Calculated properties

compound & symmetry & system & functional & remark & result \\
\hline
monoclinic HfO2 & P21/c & Ru on Hf's site, charge 0, spin 1, about C1 symmetry, nucleus: O with 1 Ru at 2.11 Å and 3 Hf at 2.15 to 2.27 Å, 2.11 Å from the atom with the most spin & DD-PBE0 on HSE06 geometries & - & isotropic ¹⁷O hyperfine coupling a -6.39 MHz; axial ¹⁷O hyperfine coupling b (A∥ = a + 2b) 2.42 MHz; quadrupole coupling eQVzz/h of ¹⁷O -2.76 MHz; net spin on the atom (in its Voronoi cell) 0.048 electrons \\
monoclinic gallium oxide & - & native oxygen interstitial paired with aluminum incorporated on the gallium sublattice, charge +1, spin 1/2, on the Ga site with 6 O at a mean 2.00 Å, about C1 symmetry, nucleus: O with 1 O at 1.31 Å and 2 Ga at 2.06 Å, part of the defect, 1.31 Å from the atom with the most spin & r2SCAN on HSE06 geometries & in a test radical the isotropic part was over 25% off the all-electron value & isotropic ¹⁷O hyperfine coupling a -59.3 MHz; axial ¹⁷O hyperfine coupling b (A∥ = a + 2b) -72.2 MHz \\
corundum (alumina) & - & missing aluminum atom, charge +2, spin 3/2, about C1 symmetry, nucleus: O with 4 Al at 1.86 to 2.06 Å, 2.29 Å from the atom with the most spin & HSE06 hybrid DFT & a lower, rearranged state exists; the state is in doubt & isotropic ¹⁷O hyperfine coupling a -11.4 MHz; axial ¹⁷O hyperfine coupling b (A∥ = a + 2b) -8.50 MHz; quadrupole coupling eQVzz/h of ¹⁷O 3.45 MHz; field-gradient asymmetry η 0.78; net spin on the atom (in its Voronoi cell) 0.146 electrons; net s spin on the atom (in its PAW sphere) 0.005 electrons \\
α-quartz SiO2 & P3221 & Ga on Si's site, charge +1, spin 1, about C1 symmetry, nucleus: O with 1 Si at 1.69 Å and 1 Ga at 1.93 Å, with the most spin, mean of 2 alike & HSE06 hybrid DFT & HSE06, which gave the structure, may spread the hole too far & isotropic ¹⁷O hyperfine coupling a -24.2 MHz; axial ¹⁷O hyperfine coupling b (A∥ = a + 2b) -60.6 MHz; quadrupole coupling eQVzz/h of ¹⁷O -12.5 MHz; field-gradient asymmetry η 0.65; net spin on the atom (in its Voronoi cell) 0.798 electrons; net s spin on the atom (in its PAW sphere) 0.012 electrons \\